Calculated properties

Sr6ScAl(BO3)6 (R-3) by r²SCAN+SOC -> valence-band spin splitting Δ$_v$ 0.00 meV, VB spin-splitting coefficient α 0.00 eV Å, spin-orbit-induced spin splitting in the conduction band 0.00 meV, conduction-band spin-splitting coefficient α 0.00 eV Å